DFT results

According to DFT-PBEsol, the Σ3 (112)[1-10] symmetric tilt CSL boundary in CsCl-type NiAl with Ni substituted by W (solute concentration at the boundary of 1 atom/0.80 nm²) (remark: not checked against measurements) has a lowest segregation energy, referenced to a substitutional site in bulk NiAl (negative values favour segregation) of -0.47 eV.